First-principles data

Task: estimate the HISS result for an interfacial In dangling bond backed by two P and one O, with F added, in Al2O3 on In-terminated InP(001) (0.3 Å into the InP from interface 2, the lower cation-terminated (001) face of InP against Al2O3) (remark: one site in one model; shallow levels aren't counted; a lower structure may be missing; the passivant also bonds to other atoms).
Answer: lowest-energy charge state over the entire InP bandgap 0.00 e